First-principles data

When Fe2 In1 Ni2 (space group R$\bar{3}$m, No. 166) is calculated with r2SCAN meta-GGA, the frequency of the lowest Γ-point optical mode (negative values denote imaginary frequencies) is 142.1 cm^-1.